Simulation summary

Q: What does r2SCAN+rVV10 give for GaN(0001), with NH2 on three in four of the top Ga atoms and NH3 on the rest, after adsorbing 5.7 HF per nm² (1.05 nm² cell) (remark: the polar slab has an unscreened field)?
A: The Q<sub>Bader</sub> (mean) of added F bound to 1 Ga is -0.78 e and the mean F-Ga bond length for added F bonded to 1 Ga is 1.813 Å.